Computed values

We ran MACE-MPA-0 (machine-learned potential) on NiW3B4 in #8 (+1.8% shear strain between [100] and [010]) (remark: without LO-TO splitting) and found that its highest optical phonon frequency at Γ is 570 1/cm.

We ran DFT-HSE06 on In3AsS3 in #8 (+4.5% uniaxial strain along [001], other dimensions held) and found that its calculated Eg (direct) is 0.951 eV, its strain energy per atom is 10.20 meV atom⁻¹ and its longitudinal stress in uniaxial tension (+) or compression (−) is 2.493 GPa.